Computed values

Within r2SCAN with hybrid band edges, Be0.9Ga0.1O1.05 deposited on GaN (remark: a learned potential made the glass; this method failed a lab check: barrier for electrons) is found to have a conduction-band offset ΔEc (barrier for electrons) of 2.48 eV.

Within HSE06 with spin–orbit coupling, the GaAsSb (Sb content 87.5%)/InAlAs (In content 93.75%) heterojunction, (001) orientation, at the in-plane lattice constant of In0.875Ga0.125As is found to have a conduction-band edge of the second layer above that of the first layer of -0.707 eV, a valence-band edge of the first layer above that of the second layer of 0.559 eV, a calculated Eg(first layer) of 0.587 eV and a calculated Eg(second layer) of 0.440 eV.

Within r²SCAN, Hf3Rh5/InP (001) is found to have an interface energy per unit area of 0.46 J/m^2.

As in place of Si at the interface of C49-TiSi2(021) on Si(110) (0.6×10¹⁴ per cm²) was studied in r²SCAN (remark: an idealized interface; this method failed its lab check), where its n-type SBH modulation by the interfacial dopant, relative to the undoped contact equals -0.06 eV.